Calculated properties

C14H4Se12 [P-1] by r2SCAN+D3(BJ) => direction-averaged hole mass mh (harmonic mean) 1.340 m0
IrBa2C6 [Fm-3m] by hybrid DFT (HSE06) => N(E) within ~0.2 eV of EF 0.681 states/eV per atom
Cu3FeC6N6 [P-31m], -1.5% biaxial strain in the (11-20) plane by DFT (PBEsol) => calculated energy gap 0.00 eV
MnNiGa4 [P4/mmm], on the lattice of MnNiSi4 by DFT (LDA) => net magnetization 0.29 μB per atom
ordered TiP0.5Sb0.5 [P63/mmc], +2% uniaxial strain along [11-20] by DFT (PBEsol) => volume 17.6 Å3/atom
PbN3I [P21/m] by DFT (r2SCAN) => average electron effective mass 1.21 m0
Al2Pt3Ni2Nb [P3m1] by PET-OMat-S (machine-learned potential) => minimum optical phonon frequency ω_min at the Γ point (imaginary modes negative) 65.27 cm⁻¹
BeLiNaGeSe4 [I-4], -0.5% uniaxial strain along [001] by DFT (PBEsol) => average electron effective mass 0.65 m0
GaPt2Pu2 [P4/mbm] by HISS (remark: not the ground state) => net magnetization 2.04 μB per atom
Nb2Mg3O8 [C2/m], -3% uniaxial strain along [100], other dimensions held by HSE06+BSE => Eb (lowest direct exciton) 1.650 eV, first bright exciton energy EX 4.768 eV, reflectivity at 589 nm 10.82 %, refractive index n (λ = 589 nm) 1.980
PbSn3O8 [Pm], -1% biaxial strain in the (001) plane by DFT (r2SCAN) => length of lattice vector a 5.387 Å, unit-cell parameter b 3.342 Å, unit-cell parameter c 8.047 Å, ρ_calc 7.924 g cm⁻³, mean nearest-neighbour (NN) spacing 2.109 Å, shortest bond length from Sn to its first coordination sphere 2.065 Å
TaHfBa2O6 [P4/mmm], +1% biaxial strain in the (110) plane by DFT (r2SCAN) => length of lattice vector a 5.852 Å, unit-cell parameter c 4.171 Å, ρ_calc 8.489 g cm⁻³, mean nearest-neighbour (NN) spacing 2.228 Å, shortest bond length from O to its first coordination sphere 2.020 Å, first-shell O bond distance (max.) 2.114 Å
Pd5Ru [C2/m] by SCAN => calculated energy gap 0.00 eV
VTiF6 [I4/mmm] by DFT (PBEsol) (remark: doubtful) => direction-averaged hole mass mh (harmonic mean) 7.827 m0
ordered CaI1.5Br0.5 [P-3m1] by hybrid DFT (HSE06) => formation enthalpy -1.63 eV per atom
LaMn2 [Fd-3m] by hybrid DFT (HSE06) (remark: not the ground state) => calculated energy gap 0.00 eV